DFT results

Task: estimate the MACE-MPA-0 (machine-learned potential) result for BaCd2CuO4 (Amm2) (remark: doubtful: the cell and its end members may not have kept one structure).
Answer: energy of mixing from BaCu3O4 and BaCd3O4 in the Cmmm structure 39.42 meV/atom